## saddle point for N migration into the W(110) surface, most weakly bound N adatom at a coverage of 5.3 atoms/nm² (3 per cell), the rest remaining adsorbed, between its most stable surface site and its most stable subsurface site within 2.15 Å of the surface
rev-vdW-DF2 results
signed vertical distance of N above the clean slab's top atoms: -0.16 angstrom
shortest N–W distance: 1.94 angstrom
d(N–N) to the nearest other atom of the adlayer: 2.70 angstrom
q_Bader(N): -1.39 e